We ran transition-state theory on ωB97M(2)//PBE0-D3(BJ) with Lindemann falloff on the gas-phase reaction SiH3N(CH3)2 → HN(CH3)2 + SiH2 (remark: the same calculation in ωB97M-V missed its lab check on main-group rates) and found that its lg(k/s⁻¹) at 300 °C in 100 Pa of N2 is -12.3.

We ran r2SCAN+rVV10 + harmonic transition-state theory on rescaled rev-vdW-DF2 geometries and vibrations on outward diffusion of H at the Al-terminated γ-TiAl(110) surface (indices of the four-atom cell, 1.5 H atoms/nm², from its most stable site up to 2.15 Å deep to that on the surface, no tunneling) (remark: not checked against measurements; the slab may have a lower magnetic state) and found that its decadic logarithm of the 200 °C rate coefficient in s⁻¹ is 6.8, its decadic logarithm of the 300 °C rate coefficient in s⁻¹ is 7.8 and its decadic logarithm of the 400 °C rate coefficient in s⁻¹ is 8.6.

We ran transition-state theory on r2SCAN+rVV10 on the reaction La-O + NH3 → La-NH2 + H-O of one molecule with one La-O bond in LaAlO3 glass (at one 2.79 Å bond picked for a low transition state, with the attacked La bonded to 6 O, and the leaving O to 4 La at angles of 87°, 127° and 130° to the bond) (remark: not checked against measurements; a learned potential made the glass; other bonds change too; the search is unsure in glasses with a metal; the attacked bond doesn't fully break; no tunnelling or back reaction) and found that its log10 rate coefficient (s⁻¹, molecule already at the bond, 400 °C) is 10.8, its decadic logarithm of the rate in s⁻¹, normalised per bond, with the dissolved molecules in equilibrium with 1 bar of gas at 400 °C is 7.9, its log10 rate coefficient (s⁻¹, molecule already at the bond, 900 °C) is 11.9 and its decadic logarithm of the rate in s⁻¹, normalised per bond, with the dissolved molecules in equilibrium with 1 bar of gas at 900 °C is 6.5.

We ran rev-vdW-DF2 + harmonic transition-state theory on inward diffusion of H at the Ru(0001) surface (1.7 H atoms/nm², from its most stable site up to 2.15 Å deep to that 2.15 to 4.3 Å deep, no tunneling) and found that its decadic logarithm of the 200 °C rate coefficient in s⁻¹ is 6.1, its decadic logarithm of the 300 °C rate coefficient in s⁻¹ is 7.3 and its decadic logarithm of the 400 °C rate coefficient in s⁻¹ is 8.2.

When H out-diffusion at Si-terminated NiSi2(111) (2.0 H atoms/nm², from its most stable site up to 2.58 Å deep to that on the surface, no tunneling) is calculated with RPBE + harmonic transition-state theory on rescaled rev-vdW-DF2 geometries and vibrations (remark: not checked against measurements), the decadic logarithm of the 200 °C rate coefficient in s⁻¹ is 10.7, the decadic logarithm of the 300 °C rate coefficient in s⁻¹ is 11.1 and the decadic logarithm of the 400 °C rate coefficient in s⁻¹ is 11.5.

We ran transition-state theory on ωB97M-V//PBE0-D3(BJ) with Lindemann falloff on the gas-phase reaction NHCHCHNH → NHCHCN + H2 (remark: this method missed its lab check on main-group rates) and found that its lg(k/s⁻¹) at 300 °C in 100 Pa of N2 is -23.2.

When F out-diffusion at the Si-terminated tetragonal MoSi2(112) surface (1.2 F atoms/nm², from its most stable site up to 2.15 Å deep to that on the surface) is calculated with r2SCAN+rVV10 + harmonic transition-state theory on rescaled rev-vdW-DF2 geometries and vibrations (remark: not checked against measurements; a host atom moved far off its site; the saddle leads to a state with a displaced host atom), the decadic logarithm of the 200 °C rate coefficient in s⁻¹ is 1.8, the decadic logarithm of the 300 °C rate coefficient in s⁻¹ is 3.8 and the decadic logarithm of the 400 °C rate coefficient in s⁻¹ is 5.1.

When outward diffusion of H at the Pt(111) surface (the most weakly bound atom of an adsorbed layer of 14.8 H atoms/nm² (7 per cell), with the others left on the surface, from its most stable site 2.15 to 4.3 Å deep to that up to 2.15 Å deep, no tunneling) is calculated with RPBE + harmonic transition-state theory on rescaled rev-vdW-DF2 geometries and vibrations (remark: not checked against measurements), the decadic logarithm of the 200 °C rate coefficient in s⁻¹ is 12.3, the decadic logarithm of the 300 °C rate coefficient in s⁻¹ is 12.4 and the decadic logarithm of the 400 °C rate coefficient in s⁻¹ is 12.6.

We ran RPBE + harmonic transition-state theory on rescaled rev-vdW-DF2 geometries and vibrations on C out-diffusion at Al-terminated RuAl(100) (1.4 C atoms/nm², from its most stable site up to 2.15 Å deep to that on the surface) (remark: not checked against measurements) and found that its decadic logarithm of the 200 °C rate coefficient in s⁻¹ is 3.3, its decadic logarithm of the 300 °C rate coefficient in s⁻¹ is 5.0 and its decadic logarithm of the 400 °C rate coefficient in s⁻¹ is 6.3.

When the reaction Si-O + HF → Si-F + H-O of one molecule with one Si-O bond in OSG (SiCOH) with one methyl group per Si atom (modeled as Si22C22O33H66) (at one 1.64 Å bond picked for a low transition state, with the attacked Si bonded to 2 O and 2 C, and the leaving O to 2 Si at an angle of 137° to the bond) is calculated with transition-state theory on r2SCAN+rVV10 (remark: not checked against measurements; the glass is a bond-switching model; may be several orders of magnitude too high; the highest of 2 saddles; no tunnelling or back reaction), the log10 rate coefficient (s⁻¹, molecule already at the bond, 25 °C) is -5.6 and the decadic logarithm of the rate in s⁻¹, normalised per bond, with the dissolved molecules in equilibrium with 1 bar of gas at 25 °C is -5.7.

When outward diffusion of N at the Rh(110) surface (1.6 N atoms/nm², from its most stable site 2.15 to 4.3 Å deep to that up to 2.15 Å deep) is calculated with RPBE + harmonic transition-state theory on rescaled rev-vdW-DF2 geometries and vibrations (remark: run without spin, though it may be magnetic), the decadic logarithm of the 200 °C rate coefficient in s⁻¹ is 1.3, the decadic logarithm of the 300 °C rate coefficient in s⁻¹ is 3.3 and the decadic logarithm of the 400 °C rate coefficient in s⁻¹ is 4.7.

When the reaction Al-O + H2O → Al-OH + H-O of one molecule with one Al-O bond in Al2O3 glass (at one 1.79 Å bond picked as typical, with the attacked Al bonded to 4 O, and the leaving O to 3 Al at angles of 125° and 134° to the bond) is calculated with transition-state theory on r2SCAN+rVV10 (remark: not checked against measurements; a learned potential made the glass; other bonds change too; may be several orders of magnitude too high; the search is unsure in glasses with a metal; includes the molecule's move from another atom, where it may react more easily; the attacked bond doesn't fully break; no tunnelling or back reaction), the log10 rate coefficient (s⁻¹, molecule already at the bond, 25 °C) is -22.0.